[r2SCAN] 4H-SiC, point defect Be_C, 4H structure, charge state +4, at the carbon site coordinated by 4 silicon atoms at 1.89 Å (remark: such values missed their lab check): average change in carbon 1s binding energy from its perfect-crystal value for 3 atoms 2.3 Å from the defect center (initial-state approximation) = 2.59 eV, average change in carbon 1s binding energy from its perfect-crystal value for 3 atoms 3.2 Å from the defect center (initial-state approximation) = 1.74 eV, average change in carbon 1s binding energy from its perfect-crystal value for 2 atoms 3.9 Å from the defect center (initial-state approximation) = 1.71 eV
[HISS] ZB InP, point defect Rh_In, total magnetic moment 2 μB for q = 0 and 3 μB for q = -1 (remark: the spin is unsure; from an extrapolated curve; such barriers missed their lab check, and real ones can be far lower): classical barrier for hole capture at charge state -1 (configuration-coordinate diagram) = 0.33 eV
[HSE06-D3(BJ)//r2SCAN+rVV10] β-Si3N4(0001) with 6.0 NH2 and 6.0 NH per nm², etch step (*N)2(*NH)Si(OH) + H2O(g) + NH3(g) → (*N)2Si(OH)2···*NH2 + NH3(g) (H2O adding across the Si-N back bond (to *NH), with NH3 as the proton's relay), 1.50 nm² cell (remark: r2SCAN+rVV10 missed its lab check on barriers; a higher saddle may lie on the way; a lower path may exist; the saddle covers only a later part of the step; the saddle covers only part of the step): reverse activation energy relative to the adsorbed products = 1.01 eV
[LAK ΔSCF on r2SCAN geometries] amorphous indium gallium zinc oxide with an atomic ratio of In:Ga:Zn = 5:1:6, In atom (neighbours O at 1.99, 2.09, 2.12 and 2.49 Å; H at 1.77 Å; nearest metal Zn at 2.94 Å; 1.77 Å from the defect) at an O vacancy holding one H (charge +1; as H on metal; the missing O was bonded to 2 In and 2 Zn; nearest metals In at 1.8 Å, In at 2.1 Å, Zn at 2.4 Å, Zn at 2.7 Å and Zn at 2.9 Å) (remark: not checked against measurements; a learned potential made the glass; includes a lasting rearrangement of the glass; without the cell's charged background, about 0.2 eV higher per unit of positive charge): ΔBE(In 3d) relative to the In mean in the defect-free film = 0.11 eV
[r2SCAN + one-dimensional multiphonon theory with HSE06 coupling] monoclinic InGaZnO₄ [P2/m], Sn_Ga-V_In, cations ordered, In site, first shell of 6 O with mean distance 2.19 Å, m_tot = 2 μB at q = 0 and 1 μB at q = -1 (remark: one charge is never the lowest (negative U); the same atoms are lower as another defect; from an extrapolated curve; such values missed their lab check badly, and real capture can be far faster): electron capture cross section by direct multiphonon emission at room temperature for the defect in charge state 0 = 1.1e-22 cm²
[harmonic transition-state theory on r2SCAN+rVV10//rev-vdW-DF2] CH₃CHO(a) → CH₃CO(a) + H(a) on RuAl(110)-Al/Ru (remark: the same calculation in rev-vdW-DF2 missed its lab check on barriers; the slab's lower magnetic state isn't used): lg(k_fwd/s⁻¹) at 200 °C = 13.0, lg(k_fwd/s⁻¹) at 300 °C = 13.1, lg(k_fwd/s⁻¹) at 400 °C = 13.0, lg(k_rev/s⁻¹) at 300 °C, site-normalised, unit coverages = 6.3, log₁₀ of the surface reaction probability per collision from the gas phase at 300 °C = 0.0
[transition-state theory on RPBE with PBEsol's prefactor] Co/Zr(0001) (single adatom, B step, triangular microfacet) (remark: the same calculation in r2SCAN+rVV10 missed its lab check on barriers; the program warned about an electronic state; functionals disagree on its spin; the slab's magnetism may be an artefact): downhill hop rate across the step edge, per path, 25 °C = 1.1e-10 s⁻¹, downhill hop rate across the step edge, per path, 100 °C = 3.4e-06 s⁻¹, downhill hop rate across the step edge, per path, 250 °C = 0.48 s⁻¹, downhill hop rate across the step edge, per path, 400 °C = 340 s⁻¹
[r2SCAN] monoclinic HfO₂, Mg_Hf-Sc_Hf, charge state -1 (remark: such values missed their lab check): initial-state ΔEB(O 1s) w.r.t. perfect crystal (one atom at r = 3.0 Å from defect center, higher-valued of 2 site types at this r) = -0.22 eV, oxygen 1s initial-state core-level shift (CLS) in binding energy with respect to the pristine crystal, for the one atom with the lower value among 2 inequivalent types 3.1 Å from the center of the defect = -0.35 eV, initial-state ΔEB(O 1s) w.r.t. perfect crystal (one atom at r = 3.1 Å from defect center, higher-valued of 2 site types at this r) = 2.19 eV, O 1s binding energy shift relative to defect-free bulk in the initial-state approximation (single atom 3.2 Å from the defect centre) = -0.63 eV, O 1s binding energy shift relative to defect-free bulk in the initial-state approximation (single atom 3.8 Å from the defect centre) = -0.25 eV, O 1s binding energy shift relative to defect-free bulk in the initial-state approximation (single atom 3.9 Å from the defect centre) = -0.46 eV
[HISS] O vacancy near an interface of the Al₂O₃/SiO₂/Si(001) stack, lower Si(001) face, interface 4 with a-SiO₂, site 2.6 Å into the SiO₂, bonded to 2 Si (remark: one site in one model; a metastable level in HSE06; the defect moves or rebonds away from this site; the same calculation in HSE06 missed its lab check): thermodynamic charge-state transition energy (+2/+1) from the top of the silicon valence band = 0.52 eV
[PBEsol on HSE06 geometries] wurtzite GaN, Cd_Ga-S_N, charge +1, spin 1/2, about C1 symmetry, nucleus: Ga with 4 N at 1.94 Å, 1.94 Å from the atom with the most spin: ⁶⁹Ga quadrupole coupling constant = 6.39 MHz, ∫(ρ↑ − ρ↓) dV over the atom's Voronoi cell = 0.000 electrons
[transition-state theory on RPBE with r2SCAN+rVV10's prefactor] Zr/Al(111) (single adatom, B step, triangular microfacet) (remark: the same calculation in r2SCAN+rVV10 missed its lab check on barriers; the adatom is metastable, as it's lower once it enters or rearranges the surface): downhill hop rate across the step edge, per path, 25 °C = 0.014 s⁻¹, downhill hop rate across the step edge, per path, 100 °C = 9.7 s⁻¹, downhill hop rate across the step edge, per path, 250 °C = 17000 s⁻¹, downhill hop rate across the step edge, per path, 400 °C = 1.1e+06 s⁻¹
[r2SCAN+rVV10] a free-standing (-111) film of 6 cation layers cut from monoclinic (P21/c) HfO2, 2×1 cell, bare, doped with 2 Y for Hf and 1 O vacancy per 87 Å² cell, dopants in the second cation layer (remark: not checked against measurements; includes a move of the O vacancy to the surface): mean effective co-ordination number of yttrium = 6.65, ⟨d_bond⟩ of Y = 2.264 Å, average q_Bader(Y) = 2.24 e, smallest yttrium–yttrium spacing = 3.84 Å, min. V_O–Y spacing = 4.82 Å, mean change of the bond vectors well away from the dopants = 0.02 Å
[r2SCAN+rVV10] a shorted capacitor of wurtzite Al0.67Sc0.33N (0001) between Mo(110) electrodes, 8 cation planes thick, ordered alloy with zigzag chains of the rarer cation, bcc Mo strained to fit the film, single domain, with Si in place of all the outermost cations at its top interface, polarized away from the top interface (remark: not checked against measurements; an interface reacted): out-of-plane polarization at the film center normalized to the bulk value = 102 %
[HSE06-D3(BJ)//r2SCAN+rVV10] F-terminated Si(100)-(2×1) (one F per dimer atom), etch step (*Si)2(*SiF)SnF + F2(g) → (*Si)(*SiF)SnF2 + *SiF (F2 breaking the Sn-Si back bond; Sn in place of the reacting Si atom), in-plane cell area of 1.18 nm² (remark: not checked against measurements): energy of the product state with respect to the non-interacting reactants = -6.10 eV
[HSE06-D3(BJ)//r2SCAN+rVV10 with a CCSD(T) cluster correction] hydroxylated α-cristobalite SiO₂(101) (single silanols, 4.9 OH/nm²), reaction O-SiH2(OH)* + H2O → O-SiH(OH)2* + H2 (co-reactant's ligand exchange; following O-H* + SiH2(NEt2)2 → O-SiH2(NEt2)* + HNEt2 and then O-SiH2(NEt2)* + H2O → O-SiH2(OH)* + HNEt2; the grafted Si is bonded to one O of the surface), simulation cell of area 1.63 nm² (remark: not checked against measurements): energy change on reactant adsorption (adsorbed minus separated) = -0.75 eV, reaction energy from separated reactants to separated products = -1.22 eV, reaction energy ΔE from non-interacting reactants to adsorbed products, desorption not included = -1.29 eV, energy of desorption of the volatile reaction product = 0.07 eV
[RPBE on rescaled r2SCAN geometries] cubic W [Pm-3n], B bound to a monovacancy, energetically most favorable W site, B adjacent to 8 W (remark: not checked against measurements): interstitial B–vacancy binding energy without zero-point correction (positive = attractive) = 2.98 eV, energy released when the vacancy captures an interstitial B atom (positive if exothermic, with r²SCAN zero-point correction) = 3.03 eV
[HSE06 + one-dimensional multiphonon theory] zincblende GaAs [F-43m], Sn_Ga-V_Ga, total magnetic moment 1 μB for q = -1 and 0 μB for q = -2 (remark: from an extrapolated curve; other routes probably dominate; such values missed their lab check badly, and real capture can be far faster): electron capture cross section by direct multiphonon emission at room temperature for the defect in charge state -1 = 4.7e-21 cm², electron capture cross section by direct multiphonon emission at 150 K for the defect in charge state -1 = 5.2e-24 cm², electron capture cross section by direct multiphonon emission at 450 K for the defect in charge state -1 = 8.7e-20 cm², direct multiphonon rate coefficient for electron capture at room temperature into the defect with initial charge q = -1 = 2.2e-13 cm³/s, apparent activation energy for thermally activated electron capture, from σn(T) near 300 K, capture at charge -1 = 0.21 eV
[RPBE on r2SCAN geometries] hexagonal TaN [P-62m], vacancy-mediated migration of Re, on the Ta sublattice, in a pair with one Ta vacancy (remark: not checked against measurements; activation energies built on it missed their lab check): diffusion barrier along [001] = 3.83 eV, upper bound on the migration barrier within the (001) plane = 5.21 eV, upper bound on the barrier to 3D long-range migration, Em = 5.68 eV, maximum saddle-point energy of the dopant-moving jumps, with the lowest dopant–vacancy pair as zero = 3.11 eV
[PBEsol] polar orthorhombic (Pca21) Hf₀.₅Zr₀.₅O₂ with Y on 6.25% of the cation sites and Ta on 6.25% of the cation sites, film orientation (001), 0% biaxial strain, single quasi-random Hf₁₄Zr₁₄Y₂Ta₂O₆₄ supercell, lowest unconstrained path located for switching 32 formula units (remark: not checked against measurements): switching barrier Eb = 33.5 meV per formula unit
[HSE06 ΔSCF on HSE06+D3(BJ) geometries] 1L WSe₂ covered by amorphous HfO₂, Hf atom (bonded to 6 O at 2.04 to 2.29 Å; 3.4 Å from the defect's centre; 5.1 Å into the amorphous HfO2 from the interface) at interstitial H (charge +1; 6.7 Å into the amorphous HfO2 from the interface) in a stack (remark: atoms' shifts narrowly missed their lab check; one small model of the interface; includes a wider rearrangement of the stack; the frozen core made Hf's shifts 21% too large in test molecules): ΔEB(Hf 4f) referenced to the average line position inside the a-HfO₂ layer without the defect = 0.60 eV
[ωB97M-V with measured sublimation enthalpies and rev-vdW-DF2's formation energy of the solid] the reaction NiCp2(g) + SiH3CH3(g) → NiSi(s) + 5/3 CpH(g) + 2/3 CH2CHCCH(g) + 5/3 H2(g) (remark: this method missed its lab check): reaction enthalpy at 298 K = 0.31 eV
[r2SCAN+rVV10//rev-vdW-DF2] the reaction CH3CH2OH* → CH3CHOH* + H* on Mo(110) precovered with 2.3 (Cp) per nm², 1.75 nm² cell (remark: the same calculation in rev-vdW-DF2 missed its lab check on clean surfaces' barriers; any barrier to entering the layer is left out): transition-state energy referenced to the vapour-phase reactant = -0.08 eV
[r2SCAN+rVV10] (100) LiF, ligand transfer F* + HI → I* + HF, which hands I to a top Li atom (originally bonded to 5 F), cell area 1.18 nm² (remark: the ligand ends on another atom): r(I-Li) in the product, atoms meant to bond = 4.86 Å
[LAK on r2SCAN geometries] amorphous In-Ga-Zn oxide (In:Ga:Zn = 3:1:1), In atom (bonded to 6 O; 2.58 Å from the defect) at interstitial H (charge -1; as a hydroxyl; nearest metals Ga at 2.5 Å, In at 2.6 Å, In at 2.6 Å, Ga at 2.6 Å and In at 3.1 Å) (remark: such values missed their lab check, which had only other elements; a learned potential made the glass; metals trap two of the electrons, and in HSE06 such forms are almost never as stable as charge +1): indium-115 quadrupolar coupling C_Q = -209 MHz
[harmonic transition-state theory on rev-vdW-DF2] the reaction SiHCl3* → SiHCl2* + Cl* on Si-terminated TaSi2(10-12) precovered with 7.9 CH3O per nm², 1.53 nm² cell (remark: this method missed its lab check on clean surfaces' barriers; the layer has a lower arrangement that the search missed; the surface itself rearranges; counts from the reactant's rearranged layer; the top may be too high, as its layer is in a higher form than the reactant's; the search may have missed a lower arrangement of the layer; may include a further rebuilding of the surface; the barrier may be too low, as DFT didn't follow the whole path): log10 of the unblocked reaction probability per gas-surface encounter at 300 °C (no blocking by the layer) = -6.3
[optB88-vdW//rev-vdW-DF2] SiH₂I₂* → SiHI₂* + H* step on CsCl-type RuSi(110) with Ru/Si termination and a tmm precoverage of 2.1 nm⁻², 0.97 nm² cell, tmm: trimethylenemethane (remark: the same calculation in rev-vdW-DF2 missed its lab check on clean surfaces' barriers; the surface itself rearranges; the layer rearranges into a higher form than its reference, and a lower one may exist; the barrier may be too low, as DFT didn't follow the whole path): reverse activation energy relative to the separately adsorbed products = 1.12 eV, transition-state energy referenced to the vapour-phase reactant = -1.23 eV
[harmonic transition-state theory on optB88-vdW//rev-vdW-DF2] the reaction Ir(CH2CHCH2)* → Ir(CH2CHCH)* + H* on Si-terminated IrSi(011) (axes b < a < c) precovered with 15.3 Si per nm², 1.57 nm² cell (remark: the same calculation in rev-vdW-DF2 missed its lab check on clean surfaces' barriers; the surface itself rearranges; the layer is metastable): lg(k_rev/s⁻¹) at 300 °C, site-normalised, unit coverages = -6.8
[ωB97M-V/C-PCM//B3LYP-D4] the aqueous oxidation of the Si-H bond of Si(OSiH3)2(SiH3)-H (a cluster model of silicon's native oxide) by H2SO5, 3 further explicit waters, etchant at 1 mol/L, its parts already together, multistep oxidation (remark: this method missed its lab check; the change with temperature is unreliable): decadic logarithm of the Eyring–Polanyi rate per bond in s⁻¹ at 80 °C with the pre-formed etchant complex at 1 mol dm⁻³ = -8.0, decadic logarithm of the Eyring–Polanyi rate per bond in s⁻¹ at 130 °C with the pre-formed etchant complex at 1 mol dm⁻³ = -6.8
[r2SCAN+rVV10] fluorinated bixbyite Y2O3(111), with 9.3 F per nm², etch step *YF2 + *O + HF(g) + HF(g) → *YF2-F + *O-H + HF(g) (HF splitting its H-F bond over YF2 and O, with a second HF as the proton's relay), at a site with one Y that starts bonded to O at 2.20, O at 2.22, O at 2.28, O at 2.33, F at 2.29 and F at 2.38 Å, 1.94 nm² cell (remark: the surface has many forms, and lower ones may exist): vibrational zero-point term in the energy of co-adsorption of both unreacted molecules = 0.15 eV, zero-point correction ΔE_ZPE to the energy of reaction from isolated reactants to isolated products = 0.10 eV
[HSE06] interstitial H near the interface of amorphous Al2O3 on bixbyite In2O3(001), 2.1 Å into the bixbyite In2O3 from interface 1, bonded to 1 O at charge +1, bonded to 1 In at charge -1 (remark: one site in one model; one charge is only metastable; its depth differs with its charge; this method missed its lab check; includes rebonding): total mass-weighted displacement, +1/0 = 5.4 amu^½ Å
[HSE06] interstitial O near the a-Al₂O₃/a-SiO₂ interface, 0.7 Å deep in a-SiO₂ from interface 2, coordination 1 Al + 1 Si (q = +1), 1 Al + 1 Si (q = -2) (remark: one site in one model; the defect moves or rebonds away from this site; its depth differs with its charge; this method missed its lab check; includes rebonding): vertical charge transition level above the VBM of amorphous Al₂O₃ (charge -1 → -2) = 4.24 eV, relaxation energy after the vertical transition from charge -1 to -2 = 2.12 eV, vertical charge transition level above the VBM of amorphous Al₂O₃ (charge -2 → -1) = 0.54 eV, relaxation energy after the vertical transition from charge -2 to -1 = 1.59 eV, total mass-weighted displacement, -1/-2 = 4.0 amu^½ Å
[HSE06 on r2SCAN geometries] In-Ga-O in the amorphous phase (In:Ga at. ratio 1:5), O atom (of a hydroxyl; neighbours Ga at 1.87 Å (which has 4 O), Ga at 2.29 Å (5 O); H at 0.969 Å; 0.97 Å from the defect) at interstitial H (charge -1; as a hydroxyl; nearest metals Ga at 2.4 Å, Ga at 2.6 Å, Ga at 2.7 Å, Ga at 2.7 Å and Ga at 2.8 Å) (remark: such values missed their lab check; a learned potential made the glass; metals trap two of the electrons, and in HSE06 such forms are almost never as stable as charge +1; the sign means little, as η is near 1): NQCC C_Q for ¹⁷O = 6.62 MHz, electric field gradient asymmetry parameter = 0.92